Computed values

crystal, space group, case, method, E_surf [J/m2]
Zr₄CN, "I4₁md, #109", (110) surface, r2SCAN, 2.45